Computed values

Cl substituting for F (next to 1 Co) in BiCo2F9 (space group P321) (1 in 27) was studied in r2SCAN meta-GGA (remark: not the ground state), where its mean dopant–nearest-neighbour distance equals 2.367 Å.

Within r²SCAN+SOC, a Hf-for-Ti substitution (Hf_{Ti}) in hexagonal Zr₃Ti₃GaSb₂ (space group P6̄2m, hexagonal) (doped with 11.1% hafnium) is found to have a density of states within about 0.4 eV of the Fermi energy of 0.502 states/eV per atom.

A neutral H interstitial defect (Hᵢ) in rhombohedral Ag₃TiF₇ (space group R3m, rhombohedral) (33-atom supercell, elemental reference states) was studied in SevenNet-l3i5 (machine-learned potential), where its defect formation energy equals -0.56 eV.

Within DFT (PBEsol), Hf3NbRh12 (space group Im-3m) is found to have an E_form of -0.71 eV/atom.

A Zn-for-Ge substitution (Zn_{Ge}) in monoclinic Ge₂N₂O (space group Cm, monoclinic) (site fraction 1/12) was studied in DFT (PBEsol) (remark: doubtful: it relaxed to a cell whose proportions differ from the given one's by over 8%), where its substitution energy equals 4.23 eV.

An Au-for-Co substitution (Au_{Co}) in hexagonal LaCo (space group P6₃/mmc, hexagonal) (site fraction 1/16) was studied in DFT (PBEsol) (remark: doubtful), where its substitution energy equals -0.77 eV.

Within r2SCAN meta-GGA, an Ir-for-Sn substitution (Ir_{Sn}) in tetragonal SnS₂ (stannic sulfide) (space group I4₁/amd, tetragonal) (site fraction 1/8) is found to have a cell spin magnetic moment of 1 Bohr magnetons and a largest atomic spin magnetic moment of 0.350 Bohr magnetons.

Within DFT (PBEsol), a neutral Pd antisite on the Sn site (Pd_{Sn}) in tetragonal Pd₂AuSn (space group P4/mmm, tetragonal) (32-atom supercell, elemental reference states) is found to have a defect formation energy of 0.47 eV.